Computed values

- MgZn3Hg2S5Se (space group Cm): DFT (LDA) (remark: doubtful: it includes the strain energy of another functional's geometry) formation energy referenced to the Cm phases of MgZn$_{5}$S$_{5}$Se and MgHg$_{5}$S$_{5}$Se 11.96 meV per atom